DFT results

Compound	Space group	System	Theory	Remark	Result
CH₃CH₂CH₂CH₃* -> CH₃CH₂CH₂CH₂* + H* on γ-TiAl(110) with Al termination	-	-	harmonic transition-state theory on r2SCAN+rVV10//rev-vdW-DF2	the same calculation in rev-vdW-DF2 missed its lab check on barriers; a lower minimum than the products' lies just after the saddle; the slab's lower magnetic state isn't used	base-10 logarithm of the per-site reverse rate constant in s⁻¹ at 300 °C and unit coverages 1.6
substitutional Si on Ru sites at the RuAl(110)/TaN(0001) interface (WC-type TaN, Ta-terminated)	-	one impurity atom per 1.51 nm², near-coincidence match of 6:10 surface cells, in-plane rotation 24.7°, misfit accommodated by straining TaN 1.6% and -0.5%	GGA-PBEsol	the same calculation in r2SCAN missed its lab check; an idealized interface, with no sites tried inside the TaN; a lower, rearranged form isn't counted; the conductor would break within itself first	Rice-Wang embrittlement energy per solute atom, signed negative for embrittlers and positive for cohesion enhancers, solute ending up on the RuAl fracture surface -1.29 eV
a-InGaZnO (In:Ga:Zn = 1:1:2)	-	O atom (bonded to 2 In and 1 Zn; 3.69 Å from the defect) at an O vacancy holding one H (charge -1; as H on metal; the missing O was bonded to 1 Ga and 2 Zn; nearest metals Zn at 1.6 Å, Zn at 1.9 Å, Ga at 2.0 Å, Zn at 2.9 Å and Ga at 3.3 Å)	HSE06 on r2SCAN geometries	such values missed their lab check; a learned potential made the glass; it may ionize in a larger cell; metals trap two of the electrons, and in HSE06 such forms are almost never as stable as charge +1	¹⁷O C_Q 5.06 MHz
4H-SiC	P63mc	Au on Si's site, on the hexagonal site of Si, net spin 2 μB at charge -1 and 1 μB at charge -2	DD-r2SCAN	-	E(-1/-2) - E_VBM 2.31 eV; E_CBM - E(-1/-2) 1.19 eV
gas-phase electron-impact dissociative ionization ClF + e⁻ → F⁺ + Cl + 2e⁻	-	-	r2SCAN-D4//ωB97X-D3(BJ)	not checked against measurements	minimum energy thermochemically required for the reaction at 0 K 20.12 eV
elementary step CF₂C(O)CC(CF₃)O* + * → CC(CF₃)O* + CF₂CO* on Rh(211)	-	-	optB88-vdW//rev-vdW-DF2	the same calculation in rev-vdW-DF2 missed its lab check	reaction barrier measured from the adsorbed reactant 0.98 eV
wurtzite aluminium nitride	-	Mn substituting for Al (Mn_Al), within the relaxation time approximation at 300 K, 1 × 10^20 defects per cm^3, each with charge -1 and 5 unpaired electrons, no scattering by free carriers	r2SCAN + T-matrix and Boltzmann transport	this method missed its lab check on dopants that give free carriers; the defect's scattering is probably a little low; leaves out scattering by the defect's spin or reorientation	50% accumulation frequency of the lattice thermal conductivity 3.3 THz; phonon mean free path ℓ at which the normalised accumulated κ is 50% 560 nm
bare (100) face of TiN	-	Cl atom (bonded to Ti of the surface) of reacted HCl (split into Cl (on Ti) and H (on Ti)), areal coverage of 0.86 per square nanometer	RPBE ΔSCF on r2SCAN+rVV10 geometries	its lab check passed, but had no case like this; other products may be lower	binding energy of the Cl 2p3/2 photoemission line (zero at the Fermi level, calibrated using one measured line) 198.03 eV